## SiO2–B2O3–Al2O3 glass (54 mol% SiO2, 24.1 mol% B2O3, 21.9 mol% Al2O3)
r2SCAN+rVV10 results
remark: a learned potential made the glass; this method failed its lab check; its conductivities tend to be low
Allen-Feldman thermal conductivity at 300 K: 0.808 W m⁻¹ K⁻¹
Dth at 300 K: 0.440 mm²/s

## a-As22Ge14Se64
r2SCAN+rVV10 results
remark: a learned potential made the glass; this method failed its lab check; its conductivities tend to be low
Allen-Feldman thermal conductivity at 300 K: 0.139 W m⁻¹ K⁻¹
Dth at 300 K: 0.108 mm²/s

## Ga2O3-In2O3-SnO2 glass (molar ratio 28.2:24.4:47.3)
r2SCAN+rVV10 results
remark: a learned potential made the glass; this method failed its lab check; its conductivities tend to be low
Allen-Feldman thermal conductivity at 300 K: 0.796 W m⁻¹ K⁻¹
Dth at 300 K: 0.319 mm²/s

## a-Ge13Sb32Te55
r2SCAN+rVV10 results
remark: a learned potential made the glass; this method failed its lab check; its conductivities tend to be low
Allen-Feldman thermal conductivity at 300 K: 0.155 W m⁻¹ K⁻¹
Dth at 300 K: 0.131 mm²/s

## a-Ti0.51Nb0.39Si0.1O2.195
r2SCAN+rVV10 results
remark: a learned potential made the glass; this method failed its lab check; its conductivities tend to be low
Allen-Feldman thermal conductivity at 300 K: 0.939 W m⁻¹ K⁻¹
Dth at 300 K: 0.411 mm²/s

## amorphous Sc50Ta50 oxide
r2SCAN+rVV10 results
remark: a learned potential made the glass; this method failed its lab check; its conductivities tend to be low
Allen-Feldman thermal conductivity at 300 K: 0.904 W m⁻¹ K⁻¹
Dth at 300 K: 0.358 mm²/s

## amorphous B37N31C27H5 at 2.925 g/cm³
r2SCAN+rVV10 results
remark: a learned potential made the glass; the glass is under strong stress; this method failed its lab check; its conductivities tend to be low
Allen-Feldman thermal conductivity at 300 K: 1.98 W m⁻¹ K⁻¹
Dth at 300 K: 0.855 mm²/s

## a-Si0.46Mg0.22Al0.17Zr0.15O1.695
r2SCAN+rVV10 results
remark: a learned potential made the glass; this method failed its lab check; its conductivities tend to be low
Allen-Feldman thermal conductivity at 300 K: 0.924 W m⁻¹ K⁻¹
Dth at 300 K: 0.436 mm²/s

## a-Ag5Ge9S20Te66
r2SCAN+rVV10 results
remark: a learned potential made the glass; this method failed its lab check; its conductivities tend to be low
Allen-Feldman thermal conductivity at 300 K: 0.144 W m⁻¹ K⁻¹
Dth at 300 K: 0.116 mm²/s

## a-S0.5Sb0.4Te0.1
r2SCAN+rVV10 results
remark: a learned potential made the glass; this method failed its lab check; its conductivities tend to be low
Allen-Feldman thermal conductivity at 300 K: 0.199 W m⁻¹ K⁻¹
Dth at 300 K: 0.149 mm²/s

## a-B–N–H (37 at.% B, 31 at.% N and 32 at.% H, 2.618 g/cc)
r2SCAN+rVV10 results
remark: a learned potential made the glass; the glass is under strong stress; this method failed its lab check; its conductivities tend to be low
Allen-Feldman thermal conductivity at 300 K: 1.67 W m⁻¹ K⁻¹
Dth at 300 K: 0.704 mm²/s

## a-Ge25In13Se62
r2SCAN+rVV10 results
remark: a learned potential made the glass; this method failed its lab check; its conductivities tend to be low
Allen-Feldman thermal conductivity at 300 K: 0.176 W m⁻¹ K⁻¹
Dth at 300 K: 0.127 mm²/s